CS3Sc4 (space group I4/mmm) / LDA (VWN) / average DOS within approximately ±0.4 eV of the Fermi level: 0.355 states/eV per atom
Ag4AlCa2Zn3 (space group P-4m2), neutral missing Zn atom (V(Zn)) (5-fold site), 30 atoms per supercell / r2SCAN+SOC / average DOS within approximately ±0.4 eV of the Fermi level: 0.416 states/eV per atom
L12 FeNi3 (space group Pm-3m), Pt at the Ni position (Pt(Ni)), 1 of 24 replaced / PBEsol / average DOS within approximately ±0.4 eV of the Fermi level: 0.881 states/eV per atom / spin polarization around the Fermi energy: -59.51 % / net spin magnetic moment per cell: 37.63 Bohr magnetons / highest spin moment of any atom: 2.886 Bohr magnetons
C5Mo2Si3 (space group Cm) / HSE06 / average DOS within approximately ±0.4 eV of the Fermi level: 0.189 states/eV per atom
Ga2Hf5N3 (space group R-3m) / PBEsol / average DOS within approximately ±0.4 eV of the Fermi level: 0.340 states/eV per atom
SrAg5Al7 (space group Cm), neutral H interstitial, 26-atom cell / r2SCAN / average DOS within approximately ±0.4 eV of the Fermi level: 0.234 states/eV per atom
Au2Sn3 (space group P6_3/mmc), neutral missing Au atom (V(Au)), 40 atoms per supercell / r2SCAN / average DOS within approximately ±0.4 eV of the Fermi level: 0.394 states/eV per atom
BaMgCuSe3 (space group Cmcm) / MGGAC / average DOS within approximately ±0.4 eV of the Fermi level: 0.659 states/eV per atom
Nb4Pd5 (space group I4/mmm), neutral missing Pd atom (V(Pd)) (next to 6 Nb and 6 Pd), 27 atoms per supercell / OFR2 / average DOS within approximately ±0.4 eV of the Fermi level: 0.841 states/eV per atom
MgPd2Zr (space group Cmcm) / PBEsol / average DOS within approximately ±0.4 eV of the Fermi level: 0.630 states/eV per atom
Ga3Hf3Sb3Ti7 (space group P-62m), neutral antisite Ti on the Sb sublattice (Ti(Sb)), 32 atoms per supercell / TM / average DOS within approximately ±0.4 eV of the Fermi level: 0.823 states/eV per atom
Nb4Mo8IrRh3 (space group Cm) / HSE06 / average DOS within approximately ±0.4 eV of the Fermi level: 0.813 states/eV per atom
Co2PrSi2 (space group I4/mmm) / PBEsol / average DOS within approximately ±0.4 eV of the Fermi level: 1.801 states/eV per atom / spin polarization around the Fermi energy: 56.93 % / highest spin moment of any atom: 1.823 Bohr magnetons
L12 Co3Ta (space group Pm-3m), Ga at the Ta position (Ga(Ta)), 1 of 8 replaced / HSE06 / average DOS within approximately ±0.4 eV of the Fermi level: 0.285 states/eV per atom
Bi2Ge3S6 (space group Cm) / rVV10 / average DOS within approximately ±0.4 eV of the Fermi level: 0.216 states/eV per atom
CoNi3 (space group P6_3/mmc) / r2SCAN+rVV10 / average DOS within approximately ±0.4 eV of the Fermi level: 1.207 states/eV per atom / spin polarization around the Fermi energy: -77.53 % / highest spin moment of any atom: 2.045 Bohr magnetons [measured: CoNi3 (Fm-3m): ordered moment = 1.9 μB (for Co, neutron diffraction)]
Mg2Pt3Sc2 (space group R-3m) / r2SCAN+SOC / average DOS within approximately ±0.4 eV of the Fermi level: 0.435 states/eV per atom
fcc plutonium dihydride, neutral missing Pu atom (V(Pu)), 24 atoms per supercell / r2SCAN (remark: not the ground state) / average DOS within approximately ±0.4 eV of the Fermi level: 0.623 states/eV per atom / spin polarization around the Fermi energy: 70.42 % / net spin magnetic moment per cell: 38.51 Bohr magnetons / highest spin moment of any atom: 4.529 Bohr magnetons
Ag6AlMg5 (space group C2/m), neutral antisite Mg on the Ag sublattice (Mg(Ag)) (next to 6 Ag, 2 Al and 6 Mg), 24 atoms per supercell / MVS / average DOS within approximately ±0.4 eV of the Fermi level: 0.257 states/eV per atom
GeMoSi (space group P4/nmm), neutral missing Si atom (V(Si)), 24 atoms per supercell / LDA / average DOS within approximately ±0.4 eV of the Fermi level: 0.360 states/eV per atom
NiPt9Ta2 (space group P4/mmm), neutral missing Pt atom (V(Pt)) (site 4 of 4), 24 atoms per supercell / GAM / average DOS within approximately ±0.4 eV of the Fermi level: 0.768 states/eV per atom / spin polarization around the Fermi energy: -40.52 % / net spin magnetic moment per cell: 2.292 Bohr magnetons / highest spin moment of any atom: 0.778 Bohr magnetons
Ir3Zn (space group I4/mmm) / HSE06 / average DOS within approximately ±0.4 eV of the Fermi level: 0.427 states/eV per atom
BiCoLa2Zn (space group P4/mmm) / r2SCAN / average DOS within approximately ±0.4 eV of the Fermi level: 0.373 states/eV per atom
O9RhSr3Ti2 (space group P-3m1), vanadium at the Ti position, 1 of 6 replaced / r2SCAN / average DOS within approximately ±0.4 eV of the Fermi level: 0.220 states/eV per atom / spin polarization around the Fermi energy: -48.46 % / net spin magnetic moment per cell: 2 Bohr magnetons / highest spin moment of any atom: 0.370 Bohr magnetons
Ca2Ge3MgPt4 (space group C222), neutral missing Ca atom (V(Ca)), 30 atoms per supercell / HSE06 / average DOS within approximately ±0.4 eV of the Fermi level: 0.387 states/eV per atom
Nb2PdS4 (space group P-1) / HSE06 / average DOS within approximately ±0.4 eV of the Fermi level: 0.356 states/eV per atom
6H-BaFeO3 (space group P63/mmc), Re substituting for Fe (site 1 of 2), 1 in 6 / LDA / average DOS within approximately ±0.4 eV of the Fermi level: 0.393 states/eV per atom / spin polarization around the Fermi energy: -20.20 % / net spin magnetic moment per cell: 16.99 Bohr magnetons / highest spin moment of any atom: 3.478 Bohr magnetons
Nb7Ti (space group I4/mmm), Zr at the Nb position (Zr(Nb)) (site 1 of 3), 1 of 28 replaced / v2-sregTM / average DOS within approximately ±0.4 eV of the Fermi level: 1.534 states/eV per atom
HfSe6TaTi (space group P3m1), neutral missing Se atom (V(Se)) (site 4 of 6), 36 atoms per supercell / r2SCAN / average DOS within approximately ±0.4 eV of the Fermi level: 0.282 states/eV per atom
BaS3Y2 (space group P-3m1), Sc at the Y position (Sc(Y)), 1 of 8 replaced / BEEF-vdW / average DOS within approximately ±0.4 eV of the Fermi level: 0.414 states/eV per atom
Fe2Si7U3 (space group P2/m) / PBEsol+SOC / average DOS within approximately ±0.4 eV of the Fermi level: 1.408 states/eV per atom / highest spin moment of any atom: 1.185 Bohr magnetons / magnitude of the largest atomic orbital magnetic moment: 1.766 Bohr magnetons
Co3GeTi2 (space group P6_3/mmc) / LDA / average DOS within approximately ±0.4 eV of the Fermi level: 1.186 states/eV per atom